First-principles data

HISS predicts that C12H7NO3 (P-1) (under an applied pressure of 1 GPa) has a calculated band gap of 3.12 eV.
DFT-r2SCAN predicts that AgLiZnGeTe4 (I-4) has a mean electron mass of 0.25 m_e.
GW (G₀W₀@HSE06) gives CSe (Pnma) (under an applied pressure of 0.5 GPa) an onset of strong absorption (10 per μm) of 5.771 eV and an extinction coefficient at 589 nm of 0.000.
r2SCAN+D3(BJ) gives W2Mo2S2Te5Se (Cm) a calculated band gap of 0.88 eV.
DFT-HSE06 predicts that double perovskite Sr2AlTaO6 (Fm-3m) has a density of 6.747 g/cm³, a mean distance to the nearest neighbour of 2.089 Å, a lattice constant a of 7.784 Å and a shortest distance from Al to another atom of 1.915 Å. Measurements on it find a = 7.791 Å (double perovskite).
BLYP gives HgSnZn2Te4 (C2/m) a calculated band gap of 0.00 eV.
DFT-HSE06 predicts that Cr2AgS4 (Fd-3m) (spins tetrahedral) has a calculated band gap of 0.00 eV.
HISS predicts that Hf2PtGe (P21/m) has a calculated band gap of 0.00 eV.
DFT-PBEsol predicts that Ba4Pt (Pm-3m) has a Poisson's ratio (Hill average) of 0.260, a longitudinal speed of sound in a polycrystal of 2.612 km/s, a transverse speed of sound in a polycrystal of 1.488 km/s and an elastic Debye temperature of 135.1 K.
DFT-HSE06 predicts that BaMgIn3 (I-4m2) (+1.5% uniaxial strain along [100]) has a calculated band gap of 0.00 eV.
DFT-PBEsol gives FeNi9Zn2 (P4/mmm) (-1% (001) biaxial strain) a net moment of 0.50 μB/atom.
DFT-HSE06 predicts that Ba2TeSe2 (I4/mmm) has a calculated smallest direct gap of 2.375 eV and a median energy of the optical transitions of 4.984 eV.
DFT-r2SCAN gives Ti3Cu4 (I4/mmm) (ε_[001] = -0.8%, uniaxial) a calculated band gap of 0.00 eV.
LAK predicts that PbSO3 (P21/m) has a hole mass (harmonic mean over directions) of 3.100 m_e.
PET-OMAD-S (machine-learned potential) gives YNiAl3 (Pnma) (ε_[010] = +0.75%, uniaxial) an energy relative to the unstrained cell of 0.425 meV/atom and a uniaxial stress, positive in tension of 1.048 GPa.
DFT (LDA) gives HfSi3Se8 (C2/m) (remark: doubtful: it includes the strain energy of another functional's geometry) an energy of formation of -0.37 eV/atom.